Q: What does PET-OMAD-S (machine-learned potential) give for the tantalum niobium carbide TaNb4C5 in P-6m2?
A: The lowest ω_opt(Γ) (< 0 if imaginary) is 65.19 cm^-1.

Task: estimate the SevenNet-0+D3(BJ) (machine-learned potential) result for 1T-HfSe2 in P-3m1 (+1.5% biaxial strain in the (0001) plane).
Answer: lowest ω_opt(Γ) (< 0 if imaginary) 96.50 cm^-1

Q: What does PBEsol give for a sheet of Sb2SeTe2 (-1.5% biaxial strain in its plane)?
A: The lowest ω_opt(Γ) (< 0 if imaginary) is 51.36 cm^-1.

Task: estimate the SevenNet-l3i5 (machine-learned potential) result for the copper iron manganese oxide CuFeMn2O6 in R3.
Answer: lowest ω_opt(Γ) (< 0 if imaginary) 124.8 cm^-1

Task: estimate the rVV10 result for GeSb2S4 in R3m.
Answer: lowest ω_opt(Γ) (< 0 if imaginary) 40.51 cm^-1

Q: What does PET-OMAD-S (machine-learned potential) give for ZrMoN2 in P-3m1?
A: The lowest ω_opt(Γ) (< 0 if imaginary) is 146.9 cm^-1.

Q: What does PET-MAD-S 1.6 (machine-learned potential) give for SiSn in Pmma (+0.75% (001) biaxial strain)?
A: The lowest ω_opt(Γ) (< 0 if imaginary) is 77.77 cm^-1.

Task: estimate the PBE result for KNbO2S in P4mm.
Answer: lowest ω_opt(Γ) (< 0 if imaginary) 58.24 cm^-1, mean electronic dielectric constant ε_∞ 4.675 and n_∞ (orientational average) 2.162

Q: What does PET-MAD-S 1.6 (machine-learned potential) give for GeSi7 in Cm?
A: The lowest ω_opt(Γ) (< 0 if imaginary) is 102.6 cm^-1.

Task: estimate the PBEsol result for the Hf-Lu compound HfLu in P-6m2.
Answer: lowest ω_opt(Γ) (< 0 if imaginary) 70.24 cm^-1

Task: estimate the PBE result for KAuSeO6 in P312 (external pressure of 4 GPa).
Answer: lowest ω_opt(Γ) (< 0 if imaginary) 130.5 cm^-1, mean electronic dielectric constant ε_∞ 5.169 and n_∞ (orientational average) 2.273

Q: What does PET-OMat-S (machine-learned potential) give for the lead ruthenium phosphide PbRuP2 in R3m?
A: The lowest ω_opt(Γ) (< 0 if imaginary) is 41.46 cm^-1.

Task: estimate the PBE result for SiSe2 in I-42d.
Answer: lowest ω_opt(Γ) (< 0 if imaginary) 63.65 cm^-1

Task: estimate the PBE result for Ga2AlPAs2 in P3m1 (+1% equibiaxial strain in (0001), other strain components zero).
Answer: lowest ω_opt(Γ) (< 0 if imaginary) 60.80 cm^-1

Q: What does r2SCAN give for the hafnium silicide HfSi in Cmmm (in the TiSi lattice)?
A: The lowest ω_opt(Γ) (< 0 if imaginary) is 170.2 cm^-1.

Task: estimate the PET-OMat-S (machine-learned potential) result for the Fe-Pt-Pd compound Fe2Pt3Pd3 in P-4m2.
Answer: lowest ω_opt(Γ) (< 0 if imaginary) 80.88 cm^-1